First-principles data

La8SnBi3Te4 [R-3m] was studied in r²SCAN+rVV10, where its tin electric field gradient (V_zz) equals 1.50 ×10²¹ V/m², its Sn-site field-gradient asymmetry parameter equals 0.00, its bismuth electric field gradient (V_zz) equals 4.36 ×10²¹ V/m², its Bi-site field-gradient asymmetry parameter equals 0.52, its magnitude of the Bi quadrupole coupling constant equals 44.5 MHz and its highest zero-field quadrupole resonance frequency of the Bi nuclei equals 7.24 MHz. Ru₂Ga₂Cu₃CaO₁₂ [Pn-3, No. 201] was studied in r2SCAN meta-GGA, where its net magnetization equals 0.18 T. AgSc₂ [Pnma, No. 62] was studied in r2SCAN meta-GGA, where its ρλ product along the least favorable axis equals 55.3 ×10⁻¹⁶ Ω m². Within r²SCAN shifted to the HSE06 gap, Rb₂SbF₅ [Cmcm, No. 63] is found to have a direct optical absorption onset E_onset at 1 μm⁻¹ of 6.24 eV, a calculated E_onset − E_g of 0.12 eV, a direct optical absorption onset E_onset at 10 μm⁻¹ of 6.33 eV, an α_direct at λ = 589 nm of 0.00 per μm and an ideal solar cell efficiency for a 0.5 μm thick absorber with direct absorption only of 0.0 %. Ag₂FrBr₃ [Cmcm, No. 63] was studied in r²SCAN+rVV10, where its calculated lowest direct bandgap equals 2.38 eV, its calculated band gap in the presence of spin-orbit coupling equals 2.29 eV and its calculated minimum direct band gap with spin-orbit coupling equals 2.29 eV. Within r²SCAN+rVV10, the 99Ru nuclear gamma resonance (NGR) spectrum of C₁₃H₂₀Cl₂N₂Ru [Cc, No. 9] is found to have an isomeric shift of ruthenium referred to Ru metal of -0.58 mm/s, an electric quadrupole interaction parameter eQV_zz for ruthenium of 0.46 mm/s, a ruthenium electric field gradient (V_zz) of 5.93 ×10²¹ V/m² and a Ru-site field-gradient asymmetry parameter of 0.77. Within r2SCAN meta-GGA, ZrBa₅N₄F₂ [Amm2, No. 38] is found to have an energy above hull (E_hull) of 35 meV/atom, an E_coh of 4.85 eV per atom and a crystal density of 5.45 g/cc. UPb₂Tl₃Se₆ [C2/m, No. 12] was studied in r²SCAN+rVV10, where its first-neighbor distance r(U–Se) equals 2.76 Å, its first-neighbor distance r(Pb–Se) equals 3.05 Å and its first-neighbor distance r(Tl–Se) equals 3.21 Å. Within r²SCAN+U, CuCo2F6 [P42/mnm] is found to have an average atomic basin volume of copper from Bader analysis of 8.9 Å3, an average atomic basin volume of cobalt from Bader analysis of 9.2 Å3 and an average atomic basin volume of fluorine from Bader analysis of 12.6 Å3. CoAsO₄ [Imma, No. 74] was studied in r²SCAN+U, where its 2p orbital population per O atom (occupied states) equals 4.8 and its VBM-referenced center of mass of the occupied O 2p partial DOS equals -3.23 eV. Within r2SCAN meta-GGA, Ir₃Te₄Se₂ [C2/m, No. 12] is found to have an imaginary part of the interband dielectric function at 3 eV of 18 and an imaginary part of the interband dielectric function at 5 eV of 8.6. Within r2SCAN meta-GGA, RaFe2S3 [Amm2] is found to have an average atomic basin volume of radium from Bader analysis of 31.4 Å3, an average atomic basin volume of iron from Bader analysis of 11.7 Å3 and an average atomic basin volume of sulfur from Bader analysis of 28.3 Å3. Within r2SCAN meta-GGA, Zr6NiSn2H10 [P-62c] is found to have a calculated energy gap of 0.00 eV. RbOH·H2O [Cmc21] was studied in r2SCAN meta-GGA, where its first-neighbor distance r(O–H) equals 0.97 Å and its first-neighbor distance r(Rb–O) equals 2.93 Å. ZnPd₄La₂Si₃ [P-4m2, No. 115] was studied in r2SCAN meta-GGA, where its imaginary part of the interband dielectric function at 0.5 eV equals 92, its imaginary part of the interband dielectric function at 0.75 eV equals 48, its imaginary part of the interband dielectric function at 1 eV equals 25, its imaginary part of the interband dielectric function at 1.25 eV equals 17, its imaginary part of the interband dielectric function at 1.5 eV equals 16 and its imaginary part of the interband dielectric function at 2 eV equals 13. MnZnBaF₇ [P2₁/c, No. 14] was studied in r²SCAN+U, where its elastic stiffness constant C11 equals 80.7 GPa, its elastic stiffness constant C12 equals 49.7 GPa, its elastic stiffness constant C13 equals 44.0 GPa, its elastic stiffness constant C22 equals 106 GPa, its elastic stiffness constant C23 equals 43.4 GPa and its elastic stiffness constant C33 equals 110 GPa. Within r2SCAN meta-GGA, Ga₃Ag₂La₂ [C2/m, No. 12] is found to have an optical dielectric constant (real part, 633 nm) of -1.3 and an imaginary relative permittivity (2nk) at 633 nm of 23. C₁₄H₁₂BBrN₂O₂ [C2/m, No. 12] was studied in r²SCAN+rVV10, where its hole effective mass along c equals 1.7 m_0. IrK₂Te₃O₁₂ [C2/m, No. 12] was studied in r2SCAN meta-GGA, where its potassium electric field gradient (V_zz) equals 0.39 ×10²¹ V/m², its K-site field-gradient asymmetry parameter equals 0.62, its magnitude of the K quadrupole coupling constant equals 0.574 MHz and its highest zero-field quadrupole resonance frequency of the K nuclei equals 0.305 MHz. Within r²SCAN+rVV10, ScSnSe3 [Cmc21] is found to have a scandium electric field gradient (V_zz) of 0.67 ×10²¹ V/m², a Sc-site field-gradient asymmetry parameter of 0.47, a magnitude of the Sc quadrupole coupling constant of 3.57 MHz, a highest zero-field quadrupole resonance frequency of the Sc nuclei of 0.748 MHz, a tin electric field gradient (V_zz) of 2.99 ×10²¹ V/m² and a Sn-site field-gradient asymmetry parameter of 0.95. ordered Cd₀.₅Zn₀.₅Te₀.₅Se₀.₅ [R3m, No. 160] was studied in r²SCAN+rVV10, where its G-modulus equals 19.1 GPa, its modulus of elasticity equals 51.2 GPa, its Poisson coefficient equals 0.34, its crystal density equals 5.65 g/cc, its bulk modulus B equals 53.0 GPa and its universal anisotropy index A^U equals 0.98. Rh₂GaLi₃O₆ [C2/m, No. 12] was studied in r²SCAN+SOC, where its VB spin splitting equals 0.00 meV, its valence-band spin-splitting coefficient α equals 0.00 eV Å, its magnitude of the conduction-band spin splitting equals 0.00 meV and its conduction-band spin-splitting coefficient α equals 0.00 eV Å. SnIrMgCa [Cmc2₁, No. 36] was studied in r2SCAN meta-GGA, where its optical dielectric constant (real part, 633 nm) equals -2.8 and its imaginary relative permittivity (2nk) at 633 nm equals 11. Within r2SCAN meta-GGA, Cu₂LaF₈ [C2, No. 5] is found to have a mean atomic volume of 13.0 Å³/atom.